Computed values

Task: estimate the HSE06 result for interstitial Fe in diamond cubic Si (Fd-3m) (charge +1, spin 3/2, about C3v symmetry, nucleus: Si with 4 Si at 2.36 to 2.42 Å and 1 Fe at 2.70 Å, 2.7 Å from the atom with the most spin, mean of 3 alike) (remark: the isotropic part lacks core polarization).
Answer: ²⁹Si Fermi contact term -6.00 MHz and anisotropic HF interaction constant b for ²⁹Si (defined by A∥ = a + 2b) -1.06 MHz

Task: estimate the DD-PBE0 on HSE06 geometries result for the vacancy-nitrogen pair (VO–NO) in disilicon dinitride oxide (Si2N2O) (Cmc21) (charge +2, spin 1/2, about Cs symmetry, nucleus: Si with 1 O at 1.62 Å and 3 N at 1.72 to 1.73 Å, 3.22 Å from the atom with the most spin, mean of 2 alike) (remark: the isotropic part lacks core polarization).
Answer: ²⁹Si Fermi contact term 1.52 MHz and anisotropic HF interaction constant b for ²⁹Si (defined by A∥ = a + 2b) -0.38 MHz

Task: estimate the PBEsol on HSE06 geometries result for the carbon-aluminum pair (C_{i}–Al_{Si}) in 4H-silicon carbide (4H polytype, charge 0, spin 1/2, on the quasi-cubic site of Si, about Cs symmetry, nucleus: Si with 4 C at 1.85 to 1.90 Å, 4.54 Å from the atom with the most spin, mean of 2 alike) (remark: rough, as it's sensitive to the k-mesh; the isotropic part lacks core polarization).
Answer: ²⁹Si Fermi contact term -15.6 MHz and anisotropic HF interaction constant b for ²⁹Si (defined by A∥ = a + 2b) -0.98 MHz

Task: estimate the HSE06 result for an oxygen atom occupying a nitrogen lattice site (ON) in beta-silicon nitride (charge -2, spin 1/2, on the N site with 3 Si at a mean 1.74 Å, about C1 symmetry, nucleus: Si with 1 O at 1.68 Å and 3 N at 1.79 to 1.83 Å, 2.92 Å from the atom with the most spin) (remark: this charge is never the stable one; the isotropic part lacks core polarization).
Answer: ²⁹Si Fermi contact term -308 MHz and anisotropic HF interaction constant b for ²⁹Si (defined by A∥ = a + 2b) -17.9 MHz

Q: What does DD-PBE0 on HSE06 geometries give for the fluorine-nitrogen pair (F_{i}–N_{O}) in quartz (silicon dioxide) (P3221) (charge -1, spin 1/2, about C1 symmetry, nucleus: Si with 3 O at 1.66 to 1.72 Å, 1 F at 1.72 Å and 1 N at 1.73 Å, 1.73 Å from the atom with the most spin) (remark: the isotropic part lacks core polarization)?
A: The ²⁹Si Fermi contact term is 35.8 MHz and the anisotropic HF interaction constant b for ²⁹Si (defined by A∥ = a + 2b) is -0.90 MHz.

Q: What does DD-PBE0 on HSE06 geometries give for the silicon-carbon pair (SiHf–CO) in monoclinic hafnia (charge +3, spin 1/2, on the O site with 3 Hf at a mean 2.08 Å, about C1 symmetry, nucleus: Si with 4 O at 1.71 to 1.83 Å and 1 C at 1.84 Å, part of the defect, 1.84 Å from the atom with the most spin) (remark: the isotropic part lacks core polarization)?
A: The ²⁹Si Fermi contact term is -58.8 MHz and the anisotropic HF interaction constant b for ²⁹Si (defined by A∥ = a + 2b) is -5.85 MHz.

Task: estimate the r2SCAN on HSE06 geometries result for the vacancy-carbon pair (VSi–CSi) in zinc-blende Si0.5Ge0.5 (an ordered alloy, charge +1, spin 1/2, about Cs symmetry, nucleus: Si with 4 Ge at 2.40 to 2.42 Å, 6.33 Å from the atom with the most spin) (remark: sensitive to the k-mesh; the isotropic part lacks core polarization).
Answer: ²⁹Si Fermi contact term -7.90 MHz and anisotropic HF interaction constant b for ²⁹Si (defined by A∥ = a + 2b) -3.97 MHz